Simulation summary

Within HSEsol, Pd8Au (100) (I4/mmm, tetragonal) (12.4 Å film) (remark: doubtful) is found to have a density of states N(E) averaged over approximately EF ± 0.2 eV of 1.194 states/eV per atom. Within HSE06, a (100) film of YCo2BGe (about 7 Å thick (on the ordered crystal's own axes), with Pt for the outermost Co) is found to have a density of states N(E) averaged over approximately EF ± 0.2 eV of 0.267 states/eV per atom. RhPtNi2 (P4mm, tetragonal) was studied in PBEsol, where its density of states N(E) averaged over approximately EF ± 0.2 eV equals 1.819 states/eV per atom, its average electron speed at the Fermi level equals 2.384 10⁵ m/s, its DOS spin polarization near EF equals -16.30 % and its largest local spin magnetic moment μ_spin equals 0.475 Bohr magnetons. Within MS-B86bl, Ti2NbVO8 (010) (Imm2, orthorhombic) (9.8 Å film) is found to have a density of states N(E) averaged over approximately EF ± 0.2 eV of 0.101 states/eV per atom, a DOS spin polarization near EF of 97.68 % and a largest local spin magnetic moment μ_spin of 1.761 Bohr magnetons.